Calculations on a single Co adatom on Mo(110) with Si in a quarter of its top layer with r²SCAN+rVV10 (remark: functionals disagree on its spin; the added element's arrangement is assumed) yield a nearest Mo neighbor distance in the transition-state geometry of the most favorable hop of 2.43 angstrom, a Δz from the clean surface's topmost atom, at the saddle point of the hop with the lowest activation energy of 1.93 angstrom, a q_Bader at the saddle point of the easiest hop of -0.09 e and a Hirshfeld spin moment (absolute value) of the diffusing adatom at the top of the lowest hopping barrier of 2.05 μB.